{"formula": "Ta4CuC", "sg": "Cm", "xc": "r²SCAN", "net spin moment [μB per atom]": 0.00}
{"formula": "orthorhombic Mg₂VO₃", "sg": "Pmma", "xc": "r²SCAN+U", "ΔH_f [eV per atom]": -2.71}
{"formula": "rhombohedral GaVO₃", "sg": "R-3", "xc": "r²SCAN+U", "atomic volume [A^3/atom]": 9.9}
{"formula": "hexagonal WNi₃P₄", "sg": "P-6m2", "xc": "r²SCAN+rVV10", "ΔH_f [eV per atom]": -0.43}